r2SCAN gives ZnIn4 (I4/m, tetragonal) a number of electrons in occupied 3d states per Zn atom of 10, a normalized first moment of the occupied Zn 3d projected density of states about EF of -7.45 eV, a number of electrons in occupied 5s states per In atom of 1.3, a normalized first moment of the occupied In 5s projected density of states about EF of -4.69 eV, a number of electrons in occupied 5p states per In atom of 1.9 and a normalized first moment of the occupied In 5p projected density of states about EF of -3.72 eV. r2SCAN gives W2RhPt5 (Amm2, orthorhombic) a Fermi-level DOS projected onto W 5d orbitals (per eV per W atom) of 0.55, a Fermi-level DOS projected onto Rh 4d orbitals (per eV per Rh atom) of 0.38 and a Fermi-level DOS projected onto Pt 5d orbitals (per eV per Pt atom) of 0.18. r2SCAN+rVV10 gives Sr2Y2Bi2P (I4/mmm) an ε″ (interband, 3 eV) of 10 and an ε″ (interband, 5 eV) of 6.0. r2SCAN predicts that ErFeC2 (Amm2, orthorhombic) has a max. spin moment in a sphere (excl. 4f moments) of 1.63 Bohr magnetons.